Calculations on the product complex of the gas-phase protolysis Ni(CH2CHCH2)Cp + H2O2 → Ni(OOH)Cp + CH3CHCH2 (singlet) with PW6B95-D3(BJ)//ωB97X-D3(BJ) (remark: not checked against measurements) yield an enthalpy at 298 K with respect to the infinitely separated reactants of -23.6 kJ/mol.
With r²SCAN-D4//ωB97X-D3(BJ), we obtain for the reactant complex of the gas-phase oxidative addition NbCp(CO)3 + SiH2Cl2 → NbH(SiHCl2)Cp(CO)3 (singlet) (remark: not checked against measurements) an enthalpy at 298 K with respect to the infinitely separated reactants of -61.5 kJ/mol.